Simulation summary

TPSS gives Ni3PtN (Pm-3m) an E_f of 0.04 eV atom⁻¹.